DFT results

r2SCAN gives oxygen vacancy in amorphous indium–gallium oxide (In:Ga atomic ratio 3:1) (180-atom sample no. 5, Fermi level at the conduction band minimum, against ½O2) (remark: a learned potential made the glass; not checked against measurements; corrected for the glass's own relaxation) a formation energy of the most stable site plus percolation barrier for migration, charge +2 of 2.43 eV.
r2SCAN predicts that O-vacancy defect in low-density a-InGaZnO₄ (5.24 g cm⁻³) (168-atom sample no. 6, Fermi level at the conduction band minimum, against ½O2) (remark: a learned potential made the glass; not checked against measurements; corrected for the glass's own relaxation) has a formation energy of the most stable site plus percolation barrier for migration, charge +2 of 4.28 eV.
HSE06 (relaxed in HSE06) predicts that oxygen vacancy in amorphous indium–gallium oxide (In:Ga atomic ratio 1:5) (180-atom sample no. 1, Fermi level at the conduction band minimum, against ½O2) (remark: a learned potential made the glass; not checked against measurements) has a formation energy of the most stable site plus percolation barrier for migration, charge +2 of 4.59 eV.
r2SCAN predicts that interstitial H in amorphous In-Ga-Zn oxide (In:Ga:Zn = 3:1:1) (168-atom sample no. 2, Fermi level at the conduction band minimum, against ½H2) (remark: a learned potential made the glass; the activation energy is too high, to judge by measurements) has a formation energy of the most stable site plus percolation barrier for migration, charge +1 of -0.04 eV.
DD-PBE0 gives oxygen vacancy in amorphous Ga₂O₃ (180-atom sample no. 1, Fermi level at the conduction band minimum, against ½O2) (remark: a learned potential made the glass; not checked against measurements; the highest saddle's energy is only estimated) a formation energy of the most stable site plus percolation barrier for migration, charge +2 of 6.82 eV.
r2SCAN predicts that oxygen vacancy in amorphous indium–zinc oxide (In:Zn atomic ratio 5:1) (174-atom sample no. 6, Fermi level at the conduction band minimum, against ½O2) (remark: a learned potential made the glass; not checked against measurements) has a formation energy of the most stable site plus percolation barrier for migration, charge +2 of 2.55 eV.
HISS predicts that O-site vacancy in amorphous quaternary In–Ga–Zn–O, In:Ga:Zn = 1:1:4 (156-atom sample no. 4, Fermi level at the conduction band minimum, against ½O2) (remark: a learned potential made the glass; not checked against measurements) has a formation energy of the most stable site plus percolation barrier for migration, charge +2 of 4.99 eV.
HSE06 predicts that interstitial H in amorphous In-Ga-Zn oxide (In:Ga:Zn = 1:3:2) (168-atom sample no. 4, Fermi level at the conduction band minimum, against ½H2) (remark: a learned potential made the glass; the activation energy is too high, to judge by measurements) has a formation energy of the most stable site plus percolation barrier for migration, charge +1 of 0.59 eV.
HISS predicts that oxygen vacancy in amorphous indium–gallium oxide (In:Ga atomic ratio 2:1) (mean over samples, Fermi level at the conduction band minimum, against ½O2) (remark: a learned potential made the glass; not checked against measurements) has a formation energy of the most stable site plus percolation barrier for migration, charge +2 of 3.65 eV.
DD-PBE0 predicts that amorphous indium gallium zinc oxide (In:Ga:Zn = 1:3:6 in atomic ratio) with interstitial hydrogen (154-atom sample no. 4, Fermi level at the conduction band minimum, against ½H2) (remark: a learned potential made the glass; the activation energy is too high, to judge by measurements) has a formation energy of the most stable site plus percolation barrier for migration, charge +1 of 0.88 eV.
HSE06 (relaxed in HSE06) gives oxygen vacancy in amorphous indium–zinc oxide (In:Zn atomic ratio 1:1) (162-atom sample no. 3, Fermi level at the conduction band minimum, against ½O2) (remark: a learned potential made the glass; not checked against measurements) a formation energy of the most stable site plus percolation barrier for migration, charge +2 of 2.32 eV.
HISS gives an O vacancy in amorphous In-Ga-Zn oxide (In:Ga:Zn = 4:2:3) (168-atom sample no. 4, Fermi level at the conduction band minimum, against ½O2) (remark: a learned potential made the glass; not checked against measurements) a formation energy of the most stable site plus percolation barrier for migration, charge +2 of 4.41 eV.
HISS predicts that interstitial H in amorphous In-Ga oxide (In:Ga = 1:2) (180-atom sample no. 8, Fermi level at the conduction band minimum, against ½H2) (remark: a learned potential made the glass; the activation energy is too high, to judge by measurements; the highest saddle's energy is only estimated) has a formation energy of the most stable site plus percolation barrier for migration, charge +1 of 1.11 eV.
DD-PBE0 gives amorphous indium gallium zinc oxide (In:Ga:Zn = 2:1:2 in atomic ratio) with interstitial hydrogen (mean over samples, Fermi level at the conduction band minimum, against ½H2) (remark: a learned potential made the glass; the activation energy is too high, to judge by measurements) a formation energy of the most stable site plus percolation barrier for migration, charge +1 of 0.41 eV.
DD-PBE0 predicts that H_i defect in amorphous Ga-Zn oxide, cation ratio Ga:Zn = 1:2 (156-atom sample no. 3, Fermi level at the conduction band minimum, against ½H2) (remark: a learned potential made the glass; the activation energy is too high, to judge by measurements) has a formation energy of the most stable site plus percolation barrier for migration, charge +1 of 1.24 eV.
HSE06 (relaxed in HSE06) predicts that interstitial H in amorphous In-Ga-Zn oxide (In:Ga:Zn = 2:1:3) (162-atom sample no. 6, Fermi level at the conduction band minimum, against ½H2) (remark: a learned potential made the glass; the activation energy is too high, to judge by measurements) has a formation energy of the most stable site plus percolation barrier for migration, charge +1 of 0.12 eV.
HSE06 predicts that O-site vacancy in amorphous quaternary In–Ga–Zn–O, In:Ga:Zn = 3:2:1 (174-atom sample no. 6, Fermi level at the conduction band minimum, against ½O2) (remark: a learned potential made the glass; not checked against measurements) has a formation energy of the most stable site plus percolation barrier for migration, charge +2 of 3.35 eV.
DD-PBE0 gives O-site vacancy in amorphous quaternary In–Ga–Zn–O, In:Ga:Zn = 1:2:1 (171-atom sample no. 5, Fermi level at the conduction band minimum, against ½O2) (remark: a learned potential made the glass; not checked against measurements; corrected for the glass's own relaxation) a formation energy of the most stable site plus percolation barrier for migration, charge +2 of 5.47 eV.
HSE06 (relaxed in HSE06) gives O-site vacancy in amorphous quaternary In–Ga–Zn–O, In:Ga:Zn = 5:1:3 (168-atom sample no. 5, Fermi level at the conduction band minimum, against ½O2) (remark: a learned potential made the glass; not checked against measurements) a formation energy of the most stable site plus percolation barrier for migration, charge +2 of 2.94 eV.
HSE06 (relaxed in HSE06) gives amorphous indium gallium zinc oxide (In:Ga:Zn = 5:1:6 in atomic ratio) with interstitial hydrogen (162-atom sample no. 5, Fermi level at the conduction band minimum, against ½H2) (remark: a learned potential made the glass; the activation energy is too high, to judge by measurements) a formation energy of the most stable site plus percolation barrier for migration, charge +1 of 0.02 eV.
r2SCAN predicts that O-site vacancy in amorphous quaternary In–Ga–Zn–O, In:Ga:Zn = 2:3:1 (174-atom sample no. 8, Fermi level at the conduction band minimum, against ½O2) (remark: a learned potential made the glass; not checked against measurements; corrected for the glass's own relaxation) has a formation energy of the most stable site plus percolation barrier for migration, charge +2 of 3.22 eV.